Within PBEsol (partly with r2SCAN force constants) + T-matrix, Se at the O position (Se_{O}) in bixbyite indium sesquioxide (Ia-3) (q = +4, Se displaced from the lattice site on relaxation, similar to a vacancy–interstitial complex) (remark: not checked against measurements; the defect's scattering is probably a little low; a charged defect's resonance can depend on the cell's size) is found to have a lowest resonant phonon-scattering frequency, sharp or broad, from the scattering phase shifts of 1.6 THz.

wurtzite GaN co-doped with Be (8.33% of cation sites) and Hf (8.33% of cation sites) (zero external stress, single Ga40Be4Hf4N48 SQS cell, concerted ferroelectric switching via layered hexagonal geometry) was studied in r2SCAN+rVV10, where its mean distance moved by the anions relative to the cations equals 1.238 angstrom and its effective charge per anion over the polarisation reversal path equals -2.97 e.

interstitial Mo in amorphous ZrSiO4 (q = +2, midgap Fermi level, mean over the most stable site in each supercell) was studied in PBEsol on r2SCAN geometries (remark: not checked against measurements; a learned potential made the glass; this method may prefer other sites), where its formation energy in the Mo-rich limit (bulk Mo reference) equals 2.03 eV and its solution energy referenced to the isolated Mo atom equals -5.09 eV.

the MoCl5 + SiH3 → MoCl4 + SiH3Cl reaction with all species adsorbed on Si-terminated Mo5Si3(110) was studied in harmonic transition-state theory on RPBE//rev-vdW-DF2 (remark: a much lower path may exist; only an estimate, as no saddle converged; further bonds break past the saddle), where its log10(kf/s⁻¹) at 200 °C, per site at unit coverages equals -11.7, its log10(kf/s⁻¹) at 300 °C, per site at unit coverages equals -7.2 and its log10(kf/s⁻¹) at 400 °C, per site at unit coverages equals -4.0.

Within DFT-r2SCAN, the (110) surface of TaN (Fm-3m) (15.5 Å slab, a cut that shares one atomic plane's atoms between the two sides, with N outermost on one side and Ta on the other, reconstructed in a cell of 3.11 × 8.79 Å, on the side cut with N outermost, for the Ta atom 0.99 Å below the outermost atom) (remark: in r2SCAN the structure is unstable, or nearly so, even before it's strained; may depend on the slab's thickness; r2SCAN probably overstates the clean faces' magnetism; the clean faces are a reconstruction, which may need heat to form; the slab may have begun to change phase, so it may depend on the thickness; the slab has begun to turn into another phase) is found to have a Bader charge of 2.32 e and a shortest tantalum-nitrogen distance of 1.888 angstrom.

HfH(NH2)CpCl adsorbed on Hf/N-terminated HfN(100) was studied in rev-vdW-DF2, where its length of the longest C-C bond within the adsorbed species equals 1.43 angstrom, its intra-adsorbate Hf–Cl bond length equals 2.60 angstrom, its intra-adsorbate Hf–H bond length equals 1.99 angstrom and its intra-adsorbate Hf–N bond length equals 2.25 angstrom.

One impact of a neutral 25 eV F atom on clean TiN(100) surface (normal incidence, impact line 1.08 Å from a top N atom and 1.12 Å from a Ti atom 0.2 Å below the top, slab at 0 K) was studied in r2SCAN molecular dynamics (remark: one trajectory, not a mean), where its kinetic energy of the atoms remaining in or on the target in the last MD frame (408 fs) equals 8.61 eV, its final potential energy gain after 408 fs equals 4.35 eV and its energy transferred to the surrounding solid, modelled by damping, over the full 408 fs trajectory equals 11.55 eV.

Within DFT-HSE06, a N–As defect pair (N_{i}–As_{Si}) in elemental silicon (Si) (net spin moment: 1 μB for charge +1, 0 μB for charge 0) (remark: one charge is never the lowest (negative U); from an extrapolated curve; such barriers missed their lab check, and real ones can be far lower) is found to have a nonradiative electron capture barrier in the Marcus approximation, charge state +1 before capture of 0.29 eV and a Marcus barrier for hole capture in charge state 0 of 0.06 eV.